Computed values

Within harmonic transition-state theory on r²SCAN+rVV10//rev-vdW-DF2, the reaction RhCp(CO)2* → Rh(CO)2* + (Cp)* on Rh(211) precovered with 11.2 H per nm² (1.78 nm² cell) (remark: the same calculation in rev-vdW-DF2 missed its lab check on clean surfaces' barriers; an adsorbate's ring lies on the surface, and has nearly left its metal; only an estimate, as no saddle converged; the slab's lower magnetic state isn't used; may be too fast, as any rise to the separated fragments isn't counted) is found to have a log10 of the forward rate constant in s⁻¹ (200 °C) of 4.8, a log10 of the forward rate constant in s⁻¹ (300 °C) of 6.3 and a log10 of the forward rate constant in s⁻¹ (400 °C) of 7.3. Within harmonic transition-state theory on rev-vdW-DF2, decomposition of adsorbed Mo(CO)2 to adsorbed Mo(CO) and adsorbed CO on Mo(110) with 11.6 preadsorbed C atoms per nm² (1.12 nm² surface supercell) (remark: this method missed its lab check on clean surfaces' barriers; the surface itself rearranges; the layer rearranges into a lower form than its reference; the layer has a lower arrangement that the search missed; counts from the reactant's rearranged layer; the search may have missed a lower arrangement of the layer; may include a further rebuilding of the surface) is found to have a log10 of the forward rate constant in s⁻¹ (200 °C) of -0.5, a log10 of the forward rate constant in s⁻¹ (300 °C) of 1.9, a log10 of the forward rate constant in s⁻¹ (400 °C) of 3.5 and a log10 of the backward rate constant in s⁻¹ (300 °C, per site at unit coverages) of 5.0. Within harmonic transition-state theory on RPBE//rev-vdW-DF2, Cl–H bond scission in adsorbed HCl on Ru(0001) with a Cl precoverage of 6.9 × 10^14 cm⁻² (1.02 nm² surface supercell) (remark: an adsorbed state may be short-lived; the saddle is mainly another motion than the bond's breaking) is found to have a log10 of the forward rate constant in s⁻¹ (200 °C) of 4.2, a log10 of the forward rate constant in s⁻¹ (300 °C) of 5.7 and a log10 of the forward rate constant in s⁻¹ (400 °C) of 6.7. splitting of chemisorbed CH2C(O)CHCC into adsorbed CH2CCHCC and an oxygen adatom on Al-terminated NiAl(100) was studied in harmonic transition-state theory on rev-vdW-DF2 (remark: this method missed its lab check on barriers; no saddle was found on the path), where its log10 of the forward rate constant in s⁻¹ (200 °C) equals 5.1, its log10 of the forward rate constant in s⁻¹ (300 °C) equals 6.6, its log10 of the forward rate constant in s⁻¹ (400 °C) equals 7.8 and its log10 of the backward rate constant in s⁻¹ (300 °C, per site at unit coverages) equals 4.1. Al–N(CH3)2 bond scission in adsorbed Al(N(CH3)2)2(EtCp) giving Al(N(CH3)2)(EtCp)* + N(CH3)2* on Ni2Al3(10-11) with Al termination was studied in harmonic transition-state theory on r²SCAN+rVV10//rev-vdW-DF2 (remark: the same calculation in rev-vdW-DF2 missed its lab check on barriers; an adsorbate's ring lies on the surface, and has nearly left its metal; the barrier may be far too high, as the path may not begin at the reactant's lowest pose), where its log10 of the forward rate constant in s⁻¹ (200 °C) equals 4.8, its log10 of the forward rate constant in s⁻¹ (300 °C) equals 6.4 and its log10 of the forward rate constant in s⁻¹ (400 °C) equals 7.5. the reaction CH3NH* → CH3N* + H* on Al/Ru-terminated RuAl(110) was studied in harmonic transition-state theory on RPBE//rev-vdW-DF2, where its log10 of the forward rate constant in s⁻¹ (200 °C) equals 6.2, its log10 of the forward rate constant in s⁻¹ (300 °C) equals 7.4, its log10 of the forward rate constant in s⁻¹ (400 °C) equals 8.3 and its log10 of the backward rate constant in s⁻¹ (300 °C, per site at unit coverages) equals 1.0. the reaction (CH3)2NNH2* → N(CH3)2* + NH2* on Ir(111) precovered with 2.5 Me-amd per nm² (1.61 nm² cell, Me-amd: N,N'-dimethylacetamidinate) was studied in harmonic transition-state theory on rev-vdW-DF2 (remark: this method missed its lab check on clean surfaces' barriers; may be too fast, as any rise to the separated fragments isn't counted), where its log10 of the forward rate constant in s⁻¹ (200 °C) equals 11.0, its log10 of the forward rate constant in s⁻¹ (300 °C) equals 11.3 and its log10 of the forward rate constant in s⁻¹ (400 °C) equals 11.5. Within harmonic transition-state theory on rev-vdW-DF2, CH3CH2CH2C* dissociation to CH3CH2CHC* and H* on Mo/Si-terminated t-MoSi2(110) (remark: this method missed its lab check on barriers) is found to have a log10 of the forward rate constant in s⁻¹ (200 °C) of 7.9, a log10 of the forward rate constant in s⁻¹ (300 °C) of 8.9, a log10 of the forward rate constant in s⁻¹ (400 °C) of 9.6 and a log10 of the backward rate constant in s⁻¹ (300 °C, per site at unit coverages) of 10.4.